{"compound": "Ga1 H2 Li1 Sc2", "space_group": "P63/mmc, #194", "method": "DFT-PBEsol", "calculated electronic band gap [eV]": 0.00}
{"compound": "Ba1 O24 Sr7 Tc4 Ti4", "space_group": "P4/mmm, #123", "method": "DFT (r2SCAN)", "calculated electronic band gap [eV]": 1.46}
{"compound": "Ge3 Ta2 Zr1", "space_group": "P-6m2, #187", "method": "DFT (r2SCAN)", "calculated electronic band gap [eV]": 0.00}
{"compound": "Ba3 P4 Sb2", "space_group": "P21, #4", "method": "DFT (r2SCAN)", "calculated electronic band gap [eV]": 0.93}
{"compound": "Ag1 Pd6 V1", "space_group": "Fm-3m, #225", "method": "DFT (r2SCAN)", "calculated electronic band gap [eV]": 0.00}
{"compound": "Ag4CdFe2HfO8", "space_group": "C2/m", "method": "hybrid DFT (HSE06)", "calculated electronic band gap [eV]": 2.55}
{"compound": "Cu2 F5 N1 O2", "space_group": "C2/c, #15", "method": "hybrid DFT (HSE06)", "calculated electronic band gap [eV]": 3.50}
{"compound": "titanium dioxide", "space_group": "Pn-3m, #224", "method": "DD-r2SCANH", "calculated electronic band gap [eV]": 4.91, "experiment": "TiO2 (TiO2(B)): band gap = 3.0 eV (n-type)"}
{"compound": "Co1 Cu1 Mg1 O3", "space_group": "P3m1, #156", "method": "r2SCAN+U", "calculated electronic band gap [eV]": 1.21}
{"compound": "Cu4VO4", "space_group": "P21/c", "method": "r2SCAN+U", "calculated electronic band gap [eV]": 0.70}
{"compound": "Ba6 Ir5 Ni5 O30 Rb4", "space_group": "R-3m, #166", "method": "DFT (r2SCAN)", "calculated electronic band gap [eV]": 0.16}
{"compound": "Co1 Pd1 Zn2", "space_group": "I4/mmm, #139", "method": "DFT (r2SCAN)", "calculated electronic band gap [eV]": 0.00}
{"compound": "Al3 H1 O5", "space_group": "Cc, #9", "method": "hybrid DFT (HSE06)", "calculated electronic band gap [eV]": 7.96}
{"compound": "WMnCo2", "space_group": "Cmcm", "method": "DFT (r2SCAN)", "calculated electronic band gap [eV]": 0.00}
{"compound": "spinel ZnFeCrO4", "space_group": "Imma, #74", "method": "r2SCAN+U", "calculated electronic band gap [eV]": 1.58}
{"compound": "Ir5 Si1 Ta2", "space_group": "P-62m, #189", "method": "DFT (r2SCAN)", "calculated electronic band gap [eV]": 0.00}
{"compound": "InRhVO6", "space_group": "Pm", "method": "DFT (r2SCAN)", "calculated electronic band gap [eV]": 0.00}
{"compound": "Bi1 H2 Li1 O4", "space_group": "P21/c, #14", "method": "hybrid DFT (HSE06)", "calculated electronic band gap [eV]": 2.25}
{"compound": "zirconia", "space_group": "P4/n, #85", "method": "DFT (r2SCAN)", "calculated electronic band gap [eV]": 3.96, "experiment": "ZrO2 (phase not stated): band gap = 5.8 eV"}
{"compound": "La2 Ni2 Se5", "space_group": "Pbam, #55", "method": "r2SCAN+rVV10", "calculated electronic band gap [eV]": 0.00}
{"compound": "Fe3 N2 S1", "space_group": "Cc, #9", "method": "DFT (r2SCAN)", "calculated electronic band gap [eV]": 0.21}
{"compound": "F2 Li4 O1", "space_group": "R-3m, #166", "method": "hybrid DFT (HSE06)", "calculated electronic band gap [eV]": 6.49}
{"compound": "Be4 Ni1 O5", "space_group": "Pmn21, #31", "method": "r2SCAN+U", "calculated electronic band gap [eV]": 3.10}
{"compound": "Cs1 Fe2 O4 Tl1", "space_group": "P1, #1", "method": "hybrid DFT (HSE06)", "calculated electronic band gap [eV]": 3.39}